Computed values

At the r²SCAN level, sodium tetrachloropalladate in P4/m, No. 83 shows a density of 2.87 g/cc and an E_hull (compound itself excluded from the hull) of 22 meV per atom.